| Formula | Symmetry | System | Method | Remark | Result |
|---|---|---|---|---|---|
| chalcopyrite CdGeAs2 | I-42d | W substituting for Ge, 1 in 8 | DFT-PBEsol | doubtful: the moment doesn't fit the electron count, so bands are partly filled on this k-mesh | theoretical electronic gap between occupied and empty levels 0.000 eV |
| Hg₂Cd₄S₃Se₃ | Pmm2, orthorhombic | substitutional P on the Se site (site 1 of 3), 1 in 6 | DFT (LDA) | - | theoretical electronic gap between occupied and empty levels 0.000 eV |
| PdSi3P4 | I-42m | neutral P vacancy, 32-atom cell | DFT-HSE06 | - | theoretical electronic gap between occupied and empty levels 0.000 eV |
| PtHfSi | Pnma, orthorhombic | - | DFT-r2SCAN | - | theoretical electronic gap between occupied and empty levels 0.000 eV |
| Ba2VPO7 | Cm | neutral Ba interstitial, 33-atom cell | evGW0@r²SCAN | - | theoretical electronic gap between occupied and empty levels 3.459 eV |
| ordered Sb₂S₁.₅Se₀.₅Te | Cm, monoclinic | substitutional Si on the Sb site (next to 6 Te), 1 in 12 | optB88-vdW | - | theoretical electronic gap between occupied and empty levels 0.000 eV |
| Sn₂CdPbTe₄ | P2/m, monoclinic | neutral vacancy on the Cd sublattice, 32-atom cell | MS1 | - | theoretical electronic gap between occupied and empty levels 0.000 eV |
| kesterite Cu2ZnGeS4 | I-4 | Ti substituting for Zn, 1 in 4 | HISS | - | theoretical electronic gap between occupied and empty levels 1.634 eV; total magnetic moment per cell 2 μ_B; largest on-site spin moment 1.486 μ_B |
| ordered PbSn₂S₀.₅Se₂.₅ | P1, triclinic | substitutional Cl on the Se site (site 3 of 5), 1 in 10 | DFT (LDA) | - | theoretical electronic gap between occupied and empty levels 0.000 eV |
| Ga5Al2P3Sb4 | Cm | Bi substituting for Sb (site 2 of 4), 1 in 12 | DFT (LDA) | - | theoretical electronic gap between occupied and empty levels 0.000 eV |
| vysotskite (PdS) | P42/m | Na substituting for Pd (site 1 of 3), 12.5% Na | r²SCAN+D3(BJ) | doubtful: the moment doesn't fit the electron count, so bands are partly filled on this k-mesh | theoretical electronic gap between occupied and empty levels 0.000 eV |
| thortveitite-type yttrium pyrosilicate | - | substitutional Ag on the Si site, 1 in 6 | r²SCAN0 | - | theoretical electronic gap between occupied and empty levels 3.545 eV; total magnetic moment per cell 1 μ_B; largest on-site spin moment 0.887 μ_B |
| copper zinc silicon selenide | Pmn2₁, orthorhombic | substitutional Bi on the Se site (site 3 of 3), 1 in 16 | DFT-HSE06 | - | theoretical electronic gap between occupied and empty levels 0.795 eV; total magnetic moment per cell 1 μ_B; largest on-site spin moment 0.222 μ_B |
| CuMgKS₂ | P2/c, monoclinic | neutral vacancy on the Cu sublattice, 40-atom cell | RS-DDH | - | theoretical electronic gap between occupied and empty levels 2.391 eV; total magnetic moment per cell 1 μ_B; largest on-site spin moment 0.289 μ_B |
| Ga₆InAs₅Sb₂ | Imm2, orthorhombic | - | BEEF-vdW | - | theoretical electronic gap between occupied and empty levels 0.027 eV |
| Si₂CN₄ | Aea2, orthorhombic | substitutional Pt on the Si site, 12.5% Pt | DFT-r2SCAN | - | theoretical electronic gap between occupied and empty levels 0.694 eV |
| Al₂Nb₃C | P4₁32, cubic | substitutional Ca on the Nb site, 1 in 12 | DFT-HSE06 | - | theoretical electronic gap between occupied and empty levels 0.000 eV |
| ordered Ga₀.₂₅Al₀.₇₅P₀.₂₅As₀.₇₅ | Amm2, orthorhombic | neutral antisite Ga on the P sublattice, 64-atom cell | HLE17 | - | theoretical electronic gap between occupied and empty levels 0.457 eV |
| ordered HfSnS₁.₅Se₂.₅ | P3m1, trigonal | neutral vacancy on the Hf sublattice (next to 6 Se), 36-atom cell | DFT (LDA) | - | theoretical electronic gap between occupied and empty levels 0.000 eV |
| SnHgCu₂SSe₃ | Cm, monoclinic | substitutional Bi on the Se site (site 1 of 2), 1 in 12 | DFT-HSE06 | - | theoretical electronic gap between occupied and empty levels 0.000 eV |
| ordered Hf₀.₅Zr₀.₅S₁.₅Te₀.₅ | P2/m, monoclinic | - | HSE06+D3(BJ) | - | theoretical electronic gap between occupied and empty levels 0.000 eV |
| Sn₂ZrS₂Se₄ | P3m1, trigonal | substitutional Pb on the Sn site (next to 3 S and 3 Se), 1 in 8 | HSE06+D3(BJ) | - | theoretical electronic gap between occupied and empty levels 0.511 eV |
| CuSn2As3 | Cc | S substituting for As (site 2 of 3), 1 in 18 | DFT-HSE06 | - | theoretical electronic gap between occupied and empty levels 0.000 eV |
| tetraarsenic triselenide | R3̄m, rhombohedral | substitutional Sn on the As site (3-fold site), 1 in 16 | rVV10 | - | theoretical electronic gap between occupied and empty levels 0.000 eV |